transition-state theory on r2SCAN+rVV10 run on amorphous Si₃N₄ with 4.3×10¹⁴ cm⁻² NH₂ and 4.3×10¹⁴ cm⁻² NH, RuO4 adsorbed, 1.16 nm² supercell (remark: not checked against measurements; an electron probably moves on adsorption; its electronic state is in doubt; one patch of a glass that a learned potential made; the slab has a lower form) finished: Arrhenius E_a for molecular desorption at 250 °C = 0.91 eV, log10 of the pre-exponential factor for molecular desorption in s⁻¹ at 250 °C = 17.8, log10 of the molecular desorption rate constant in s⁻¹ at 150 °C = 6.9, log10 of the molecular desorption rate constant in s⁻¹ at 250 °C = 9.0, log10 of the molecular desorption rate constant in s⁻¹ at 350 °C = 10.4, log10 of the molecular desorption rate constant in s⁻¹ at 450 °C = 11.4
r2SCAN+rVV10 run on clean W(110), Mo atom (in ClMoO2; bonded to 2 O and Cl, and to 2 W of the surface) of reacted MoO2Cl2 (split into ClMoO2 (on W) and Cl (on W)), coverage = 0.88/nm2 (remark: other products may be lower) finished: minimum Mo–O bond length = 1.86 Å, Mo-O bond length (max) = 1.87 Å, d(Mo–Cl) = 2.42 Å, distance from Mo to the nearest surface W atom = 2.67 Å, d_max(Mo–W_surf) = 3.04 Å, vertical distance above the highest heavy atom of the adsorbate-free surface = 2.1 Å
RPBE//r2SCAN+rVV10 run on H/Si(111), reaction SiCl2(g) + H* → SiHCl2* (insertion in a surface bond) at a surface Si atom, 1.15 nm² surface cell (remark: not checked against measurements) finished: E_a from the adsorbed state = 0.62 eV, saddle-point energy relative to the separated reactants = 0.72 eV, reverse barrier = 1.81 eV, overall energy barrier (largest rise from any state to a later one) = 0.72 eV
HSE06 run on wurtzite GaN (P6₃mc, No. 186), vacancy-vacancy pair (VGa–VN), charge +3, spin 3/2, about Cs symmetry, nucleus: Ga with 4 N at 1.94 to 1.95 Å, 3.51 Å from the atom with the most spin, mean of 2 alike (remark: a state with opposed spins is lower; the ground state is unsure; the sign means little, as η is near 1) finished: ⁶⁹Ga quadrupole coupling constant = 2.26 MHz, asymmetry of the EFG tensor = 0.90
ωB97X-D3(BJ) run on gaseous Ir(acac)3⁺, doublet, cation of: tris(acetylacetonato)iridium finished: zero-point vibrational energy = 9.366 eV
ωB97M-V/SMD//B3LYP-D4 run on aqueous cleavage of the Ge-O bond of GeH2(GeH3)-OH (a cluster model of germanium) by HF2⁻, 3 additional explicit water molecules, 1 M etchant, associative mechanism (remark: this method missed its lab check; rough, as its top isn't a saddle) finished: electronic part (gas phase) of the Gibbs activation barrier at 25 °C = -3.3 kJ mol⁻¹, implicit solvation contribution to the free energy barrier at 25 °C = 5.7 kJ mol⁻¹, zero-point vibrational energy (ZPVE) contribution to the Gibbs energy of activation at 25 °C = 4.9 kJ mol⁻¹, ΔH‡_thermal (25 °C, excl. ZPE) = 2.5 kJ mol⁻¹, ΔG‡ − ΔH‡ at 25 °C (entropic term, −TΔS‡) = 45.0 kJ mol⁻¹
optB88-vdW//rev-vdW-DF2 run on the reaction CH3CHCH2* → CH3CHCH* + H* on Ir(111) (remark: not checked against measurements) finished: ΔE_rxn (species adsorbed separately) = -0.15 eV
ωB97X-D3(BJ) run on gaseous GeCl2, name: germanium dichloride finished: vibrational wavenumber in the harmonic approximation (mode 1 out of 3, lowest first) = 165 1/cm, vibrational wavenumber in the harmonic approximation (mode 2 out of 3, lowest first) = 400 1/cm, vibrational wavenumber in the harmonic approximation (mode 3 out of 3, lowest first) = 423 1/cm